When intermetallic Rh4Ni (Immm, #71) is calculated with PBEsol, the lowest optical-branch frequency at the BZ center (negative for an imaginary mode) is 122.0 cm^-1. We ran LDA on Y2LuAlS6 (yttrium lutetium aluminum sulfide) (R3, #146) (in the Y2ScAlS6 lattice) and found that its theoretical energy band gap is 1.95 eV. When Ti6TaMoGe4 (titanium tantalum molybdenum germanide) (C2/m, #12) is calculated with vdW-DF3-opt2, the N(E) within ~0.4 eV of EF is 0.725 states/eV per atom. We ran rev-vdW-DF2 on intermetallic CoGaSn (F-43m, #216) and found that its mean atomic volume is 17.1 Å³ per atom.